DFT results

Within WC, Y2AlCo3 in R-3m, rhombohedral (remark: doubtful: it includes the strain energy of another functional's geometry) is found to have an enthalpy of formation of -0.32 eV/atom. Within DFT-LDA, MgRh4Zn3 in R-3m, rhombohedral (remark: doubtful: it includes the strain energy of another functional's geometry) is found to have an enthalpy of formation of -0.41 eV/atom. YRuSi in P4/nmm, tetragonal was studied in HSE (remark: doubtful: it includes the strain energy of another functional's geometry), where its enthalpy of formation equals -1.00 eV/atom. Within DFT-LDA, BaSnZnSb2 in Cmc21, orthorhombic is found to have an enthalpy of formation of -0.45 eV/atom. Cu12InGaSn2 in P-6m2 was studied in AM05 (remark: doubtful: it includes the strain energy of another functional's geometry), where its enthalpy of formation equals -0.02 eV/atom. Within GGA-PBEsol, Cd2PbGeP4 in I-4 is found to have an enthalpy of formation of 0.00 eV/atom. Hf3ZrSe12 in Cm was studied in MS1 (remark: doubtful: it includes the strain energy of another functional's geometry), where its enthalpy of formation equals -1.06 eV/atom. ZnCd5SnO8 in Immm was studied in AM05, where its enthalpy of formation equals -1.23 eV/atom. Rh2AgSn4 in R-3m, rhombohedral was studied in r2SCAN+D3(BJ), where its enthalpy of formation equals -0.31 eV/atom. LaFeAl4 in Pmma was studied in TM (remark: doubtful: it includes the strain energy of another functional's geometry), where its enthalpy of formation equals -0.40 eV/atom. Within r²SCAN, Sr4Mg3Al in P4/mmm, tetragonal is found to have an enthalpy of formation of -0.07 eV/atom. K2SrPbGe2O7 in P3 was studied in HSE, where its enthalpy of formation equals -1.87 eV/atom.